DFT results

With r2SCAN+rVV10, we obtain for a top Al atom (originally bonded to 6 F) carrying 3 C2H5 (the surface has 3 F fewer) on sixfold-coordinated site on the α-AlF3 (01-12) surface (surface unit cell of 1.92 nm²) (remark: a state may be metastable) an atoms-in-molecules (AIM) Bader charge of Al of 2.40 e, a combined Bader charge of the ligands of -2.21 e, an Al atom outward displacement of 2.26 Å, a minimum bond length of the Al atom to the surface of 1.85 Å and a CN of Al to the surface (remaining bonds, excluding ligands) of 1.